First-principles data

Within HSE06@PBE, a 2D slab of HfZrS₄ in C2/m (1-layer) is found to have an E_vac − E_CBM of 4.87 eV.